DFT results

With DFT-PBE, we obtain for ScAlN2 (P3m1) (at 3 GPa) a lattice parameter along the a axis of 3.322 Å, a cell length c of 5.152 Å, a mass density of 3.371 g/cm^3 and a ⟨dNN⟩ of 1.942 Å.
Calculations on As2 B1 Sc1 (P3m1) with MACE-MPA-0 (machine-learned potential) (remark: doubtful: it relaxed to a cell whose proportions differ from the given one's by over 8%; without LO-TO splitting) yield a top zone-centre optical mode of 439 cm^-1.
With PW91, we obtain for ordered Zr0.5Ti0.5O2 (P-4m2) an atomic volume of 10.8 Å³/atom.
Calculations on Ba2 Fe1 O6 Zr1 (Fm-3m) with revPBE yield a computed Eg of 0.00 eV.